monoclinic ZrO2 (P21/c), Ga on Zr's site next to Hf on Zr's site, charge 0, spin 1/2, about C1 symmetry, nucleus: O with 1 Ga at 1.91 Å and 2 Zr at 2.03 to 2.15 Å, 2.74 Å from the atom with the most spin
functional: r2SCAN on HSE06 geometries
remark: a lower, rearranged state exists
quadrupole coupling eQVzz/h of ¹⁷O: -2.05 MHz
net spin on the atom (in its Voronoi cell): 0.030 electrons

antiferrodistortive O3SrTi, Zn_Ti center, charge -1, spin 1/2, about C1 symmetry, nucleus: O with 2 Ti at 1.89 to 2.08 Å and 3 Sr at 2.70 to 2.79 Å, 5.1 Å from the atom with the most spin
functional: PBEsol on HSE06 geometries
remark: this charge is never the stable one; some of the distortion may be the host's own; the sign means little, as η is near 1
quadrupole coupling eQVzz/h of ¹⁷O: 1.05 MHz

wurtzite OZn, (S_O + S_O) complex, charge +1, spin 1/2, about Cs symmetry, nucleus: O with 4 Zn at 1.94 to 1.98 Å, 3.33 Å from the atom with the most spin, mean of 2 alike
functional: r2SCAN on HSE06 geometries
remark: this charge is never the stable one
quadrupole coupling eQVzz/h of ¹⁷O: -0.81 MHz
net spin on the atom (in its Voronoi cell): 0.010 electrons

θ-Al2O3 (C2/m), Ga on Al's site next to Mg on Al's site, charge +1, spin 1, on the Al site with 4 O at a mean 1.77 Å and the Al site with 6 O at a mean 1.93 Å, about C1 symmetry, nucleus: O with 2 Al at 1.83 to 1.97 Å and 1 Mg at 2.12 Å, with the most spin
functional: r2SCAN on HSE06 geometries
quadrupole coupling eQVzz/h of ¹⁷O: -10.0 MHz
net spin on the atom (in its Voronoi cell): 0.621 electrons

HfO4Zr (Pc), (F_O + W_Hf) complex, polar orthorhombic phase, Hf and Zr in alternate (001) planes, charge +1, spin 1, on the O site with 2 Hf and 1 Zr at a mean 2.11 Å, about C1 symmetry, nucleus: O with 1 W at 2.07 Å, 2 Zr at 2.15 to 2.28 Å and 1 Hf at 2.23 Å, 2.07 Å from the atom with the most spin
functional: PBEsol on HSE06 geometries
remark: the sign means little, as η is near 1
quadrupole coupling eQVzz/h of ¹⁷O: -1.47 MHz

cubic O3Y2 (Ia-3), (Al_Y + Si_Y) complex, charge 0, spin 1/2, on the Y site with 6 O at a mean 2.28 Å and the Y site with 6 O at a mean 2.28 Å, about C1 symmetry, nucleus: O with 4 Y at 2.22 to 2.30 Å, 4.18 Å from the atom with the most spin
functional: DD-PBE0 on HSE06 geometries
remark: this charge is never the stable one; the sign means little, as η is near 1
quadrupole coupling eQVzz/h of ¹⁷O: -0.77 MHz

HfO4Si (I41/amd), (B_Si + N_O) complex, charge +3, spin 1/2, about C1 symmetry, nucleus: O with 1 Si at 1.63 Å and 2 Hf at 2.10 to 2.39 Å, 2.81 Å from the atom with the most spin
functional: r2SCAN on HSE06 geometries
quadrupole coupling eQVzz/h of ¹⁷O: -2.79 MHz
net spin on the atom (in its Voronoi cell): 0.015 electrons

monoclinic HfO2 (P21/c), Ag_i center, charge +2, spin 1/2, about Ci symmetry, nucleus: O with 1 Ag at 2.07 Å and 3 Hf at 2.17 to 2.20 Å, 2.07 Å from the atom with the most spin, mean of 2 alike
functional: r2SCAN on HSE06 geometries
quadrupole coupling eQVzz/h of ¹⁷O: -4.20 MHz
net spin on the atom (in its Voronoi cell): 0.147 electrons

rutile O2Ti, (Al_Ti + F_O) complex, charge +1, spin 1/2, about C1 symmetry, nucleus: O with 3 Ti at 1.93 to 1.98 Å, 2.74 Å from the atom with the most spin, mean of 2 alike
functional: r2SCAN on HSE06 geometries
quadrupole coupling eQVzz/h of ¹⁷O: 1.25 MHz
net spin on the atom (in its Voronoi cell): 0.024 electrons